Calculated properties

We ran rev-vdW-DF2 with HSE06 band edges on the point defect Znᵢ in GaN (atoms exchanged with reservoirs of the pure elements) (remark: a lower state may be missing; not checked against measurements) and found that its formation energy with the Fermi level at midgap is 4.35 eV and its favoured charge state with the Fermi energy at the middle of the band gap is 2 e.
When the point defect Ni_{Al} in YAl₃N₄ [Cm] (atomically ordered alloy, substitution at the 2a Wyckoff site, 4 neighbouring N atoms, average site–N distance 1.96 Å, atoms exchanged with the pure elements) is calculated with HSE06 hybrid DFT (remark: a hybrid suits this metal reservoir poorly; not checked against measurements), the formation energy with the Fermi level at midgap is 3.40 eV, the favoured charge state with the Fermi energy at the middle of the band gap is -1 e, the formation energy in the +4 charge state with the Fermi level at the valence band maximum is 1.90 eV, the formation energy in the +3 charge state with the Fermi level at the valence band maximum is 2.25 eV, the formation energy in the 0 charge state with the Fermi level at the valence band maximum is 4.21 eV and the formation energy in the -1 charge state with the Fermi level at the valence band maximum is 5.27 eV.
When Hf on Ga's site in zinc-blende GaP [F-43m] (with the pure elements as reservoirs) is calculated with HSE06 hybrid DFT (remark: a hybrid suits this metal reservoir poorly; not checked against measurements), the formation energy with the Fermi level at midgap is 0.76 eV, the favoured charge state with the Fermi energy at the middle of the band gap is 1 e, the formation energy in the +1 charge state with the Fermi level at the valence band maximum is -0.37 eV, the formation energy in the 0 charge state with the Fermi level at the valence band maximum is 1.20 eV and the formation energy in the -1 charge state with the Fermi level at the valence band maximum is 3.29 eV.
We ran rev-vdW-DF2 with HSE06 band edges on the point defect Rh_{W} in 2H-WSe₂ (atoms exchanged with reservoirs of the pure elements) (remark: not checked against measurements) and found that its formation energy with the Fermi level at midgap is 2.75 eV and its favoured charge state with the Fermi energy at the middle of the band gap is 0.00 e.